Simulation summary

Q: What does DSH give for Tl2SeCl4Br2 (I4/mmm) (+3% equibiaxial strain in (001))?
A: The calculated smallest direct gap is 3.974 eV.

Task: estimate the SG4 result for C2H6Cl5SeTa (Cmc2_1) (-2% equibiaxial strain in (001)).
Answer: calculated smallest direct gap 2.240 eV

Q: What does GW (G₀W₀@r2SCAN) give for C4H5NO3 (P2_12_12_1) (at 2 GPa)?
A: The calculated smallest direct gap is 7.251 eV.

Task: estimate the PBEsol+D3(BJ) result for C10F8 (P2_1/c).
Answer: calculated smallest direct gap 2.911 eV

Task: estimate the hybrid DFT (HSE06) result for C5FeSe5 (C2/c).
Answer: calculated smallest direct gap 2.419 eV and hole mass (harmonic mean over directions) 1.085 m_e

Task: estimate the DFT (PBEsol) result for Cs3LuF6 (Fm-3m).
Answer: calculated smallest direct gap 4.948 eV

Task: estimate the PBE0-1/3 result for C22H14N2O2S (C2/c) (under biaxial strain of +1.6% in the (100) plane, other dimensions fixed).
Answer: calculated smallest direct gap 3.846 eV

Q: What does DFT (r2SCAN) give for InAl5P2As4 (P3m1) (under biaxial strain of -1.5% in the (0001) plane, other dimensions fixed)?
A: The calculated smallest direct gap is 1.757 eV.

Task: estimate the B3PW91 result for Ge3Cl2Br4 (P-3m1).
Answer: calculated smallest direct gap 3.519 eV

Task: estimate the HSE06+D3 result for Ga3Se2S (P3m1) (at 2 GPa).
Answer: calculated smallest direct gap 1.944 eV

Task: estimate the PBEsol+D3(BJ) result for Ag3SO4F (P-43m).
Answer: calculated smallest direct gap 1.682 eV

Task: estimate the vdW-DF-C09 result for Na2Mg2AsP (P-4m2) (in the Na2Cd2AsP lattice).
Answer: calculated smallest direct gap 1.202 eV